1. BCl3 adsorbed on Cu(100) with 0.5 ML Cl in fourfold hollow sites, c(2×2), coverage 0.99 × 10¹⁴ cm⁻², molecular state: r2SCAN+rVV10 shortest nonbonded distance from adsorbate B to surface Cl 3.22 Å, largest change in B-Cl bond length on adsorption 0.003 Å